Calculated properties

H interstitial in 2:1:3 (In:Ga:Zn) amorphous In-Ga-Zn oxide, realization no. 7 of the 162-atom cell, electron chemical potential at the CBM, atomic reference ½H2; DFT (r2SCAN) (remark: a learned potential made the glass; the activation energy is too high, to judge by measurements); lowest formation energy plus long-range migration barrier (charge +1) 0.01 eV
interstitial H in amorphous In-Ga-Zn oxide (In:Ga:Zn = 4:1:1), 174-atom sample no. 2, Fermi level at the conduction band minimum, against ½H2; hybrid DFT (HSE06) (remark: a learned potential made the glass; the activation energy is too high, to judge by measurements); lowest formation energy plus long-range migration barrier (charge +1) 0.04 eV